First-principles data

Na₂Ca₂TeO₆ [C2/m, monoclinic] by r2SCAN meta-GGA => κ_L along a at 300 K (BTE, r2SCAN) 6.80 W/(m·K), lattice contribution to the thermal conductivity along b at 300 K (Boltzmann transport, r2SCAN meta-GGA) 5.85 W/(m·K), c-axis lattice thermal conductivity at 300 K from the Boltzmann transport equation with r2SCAN 3.69 W/(m·K), phonon mean free path at 50% cumulative lattice thermal conductivity at 300 K (BTE, r2SCAN) 42.5 nm, isotope-pure κ_ph at T = 300 K, averaged over directions (BTE, r2SCAN) 5.22 W/(m·K), fractional four-phonon contribution to the inverse lifetime of heat-carrying phonons at 300 K from Boltzmann transport theory at the r2SCAN level 9.4 %